Computed values

According to r2SCAN with HSE06's shift, a-Si37O40.9N22 (remark: a learned potential made the glass) has a calculated band gap energy by the Tauc method of 5.01 eV and a refractive index (633 nm) of 1.669.
According to r2SCAN with HSE06's shift, a-Si34.5Sr6.1Ba3.1O13N43.4 (remark: a learned potential made the glass) has a calculated band gap energy by the Tauc method of 4.37 eV and a refractive index (633 nm) of 1.934.
At the r2SCAN with HSE06's shift level, amorphous Al-doped SiO2 (11 cation % Al) (remark: a learned potential made the glass) shows a calculated band gap energy by the Tauc method of 7.44 eV and a refractive index (633 nm) of 1.477.
According to r2SCAN with HSE06's shift, a-Al45.1O29.7N25.3 (remark: a learned potential made the glass) has a calculated band gap energy by the Tauc method of 4.18 eV and a refractive index (633 nm) of 1.875.
According to r2SCAN with HSE06's shift, a-Hf-La-O (cation ratio Hf:La = 59:41) (remark: a learned potential made the glass) has a calculated band gap energy by the Tauc method of 5.32 eV and a refractive index (633 nm) of 2.073.
According to r2SCAN with HSE06's shift, amorphous germanium-antimony-selenium (25 at.% Ge, 20 at.% Sb and 55 at.% Se) (remark: a learned potential made the glass; this method failed a lab check: Tauc gap, between like materials) has a calculated band gap energy by the Tauc method of 0.978 eV.
According to r2SCAN with HSE06's shift, a-Si-Al-B-O (cation ratio Si:Al:B = 42:30:28) (remark: a learned potential made the glass) has a calculated band gap energy by the Tauc method of 7.05 eV and a refractive index (633 nm) of 1.512.
According to r2SCAN with HSE06's shift, a-Si30.2Y7.1B2O34.7N26.1 (remark: a learned potential made the glass) has a calculated band gap energy by the Tauc method of 4.90 eV and a refractive index (633 nm) of 1.801.
According to r2SCAN with HSE06's shift, a-Hf23.5La8Si4.4Al4O33.1N27.1 (remark: a learned potential made the glass) has a calculated band gap energy by the Tauc method of 3.58 eV and a refractive index (633 nm) of 2.284.
At the r2SCAN with HSE06's shift level, a-Al19.2Hf19.2O50.5N11.1 (remark: a learned potential made the glass) shows a calculated band gap energy by the Tauc method of 4.37 eV and a refractive index (633 nm) of 2.023.
At the r2SCAN with HSE06's shift level, amorphous Ca/Ge-doped Al2O3 (12 cation % Ca and 10 cation % Ge) (remark: a learned potential made the glass) shows a calculated band gap energy by the Tauc method of 5.05 eV and a refractive index (633 nm) of 1.699.
According to r2SCAN with HSE06's shift, a-Al-B-Si-O (cation ratio Al:B:Si = 39:36:25) (remark: a learned potential made the glass) has a calculated band gap energy by the Tauc method of 6.76 eV and a refractive index (633 nm) of 1.526.
At the r2SCAN with HSE06's shift level, a-Al-Si-Hf-Zr-O (cation ratio Al:Si:Hf:Zr = 46:24:19:11) (remark: a learned potential made the glass) shows a calculated band gap energy by the Tauc method of 5.78 eV and a refractive index (633 nm) of 1.762.
At the r2SCAN with HSE06's shift level, amorphous Ta63Ti31Al6 oxide (remark: a learned potential made the glass) shows a calculated band gap energy by the Tauc method of 4.46 eV and a refractive index (633 nm) of 2.157.
According to r2SCAN with HSE06's shift, a-B23.6Al18.6O46.8N11 (remark: a learned potential made the glass) has a calculated band gap energy by the Tauc method of 5.61 eV and a refractive index (633 nm) of 1.664.
At the r2SCAN with HSE06's shift level, a-Si-B-O (cation ratio Si:B = 52:48) (remark: a learned potential made the glass) shows a calculated band gap energy by the Tauc method of 8.29 eV and a refractive index (633 nm) of 1.464.
At the r2SCAN with HSE06's shift level, a-HZO (Zr:Hf = 53:47) (remark: a learned potential made the glass) shows a calculated band gap energy by the Tauc method of 5.20 eV and a refractive index (633 nm) of 2.141.
According to r2SCAN with HSE06's shift, a-IGTO (Sn:Ga:In = 53:36:11) (remark: a learned potential made the glass) has a calculated band gap energy by the Tauc method of 2.42 eV and a refractive index (633 nm) of 2.022.
At the r2SCAN with HSE06's shift level, amorphous arsenic-tellurium-selenium-sulfur (41 at.% As, 26 at.% Te, 20 at.% Se and 13 at.% S) (remark: a learned potential made the glass; this method failed a lab check: Tauc gap, between like materials) shows a calculated band gap energy by the Tauc method of 0.992 eV.
According to r2SCAN with HSE06's shift, amorphous As42Te58 (remark: a learned potential made the glass; this method failed a lab check: Tauc gap, between like materials) has a calculated band gap energy by the Tauc method of 0.603 eV.
At the r2SCAN with HSE06's shift level, a-Si36.2O46.6N17.2 (remark: a learned potential made the glass) shows a calculated band gap energy by the Tauc method of 5.68 eV and a refractive index (633 nm) of 1.626.
At the r2SCAN with HSE06's shift level, amorphous Zr64Y36 oxynitride with 20% N (remark: a learned potential made the glass) shows a calculated band gap energy by the Tauc method of 3.72 eV and a refractive index (633 nm) of 2.273.
According to r2SCAN with HSE06's shift, amorphous silicon-tellurium-sulfur (20 at.% Si, 34 at.% Te and 46 at.% S) (remark: a learned potential made the glass; this method failed a lab check: Tauc gap, between like materials) has a calculated band gap energy by the Tauc method of 1.11 eV.
At the r2SCAN with HSE06's shift level, a-La26.2Hf10Sc7.4O28.2N28.2 (remark: a learned potential made the glass) shows a calculated band gap energy by the Tauc method of 2.91 eV and a refractive index (633 nm) of 2.426.
According to r2SCAN with HSE06's shift, amorphous Ge31As19Se32Te18 (remark: a learned potential made the glass; this method failed a lab check: Tauc gap, between like materials) has a calculated band gap energy by the Tauc method of 0.883 eV.
According to r2SCAN with HSE06's shift, amorphous Ta76Ti14Si10 oxide (remark: a learned potential made the glass) has a calculated band gap energy by the Tauc method of 4.53 eV and a refractive index (633 nm) of 2.099.
According to r2SCAN with HSE06's shift, amorphous La oxynitride with 13% N (remark: a learned potential made the glass) has a calculated band gap energy by the Tauc method of 3.30 eV and a refractive index (633 nm) of 2.208.
At the r2SCAN with HSE06's shift level, amorphous Ge24Se76 (remark: a learned potential made the glass; this method failed a lab check: Tauc gap, between like materials) shows a calculated band gap energy by the Tauc method of 1.88 eV.
According to r2SCAN with HSE06's shift, amorphous germanium-arsenic-tellurium (27 at.% Ge, 12 at.% As and 61 at.% Te) (remark: a learned potential made the glass; this method failed a lab check: Tauc gap, between like materials) has a calculated band gap energy by the Tauc method of 0.593 eV.
At the r2SCAN with HSE06's shift level, a-Si21.7Ba12Zr5O52.7N8.6 (remark: a learned potential made the glass) shows a calculated band gap energy by the Tauc method of 4.64 eV and a refractive index (633 nm) of 1.748.
At the r2SCAN with HSE06's shift level, amorphous arsenic-antimony-selenium (39 at.% As, 24 at.% Sb and 37 at.% Se) (remark: a learned potential made the glass; this method failed a lab check: Tauc gap, between like materials) shows a calculated band gap energy by the Tauc method of 0.844 eV.
At the r2SCAN with HSE06's shift level, amorphous Hf55Al45 oxynitride with 23% N (remark: a learned potential made the glass) shows a calculated band gap energy by the Tauc method of 4.22 eV and a refractive index (633 nm) of 2.084.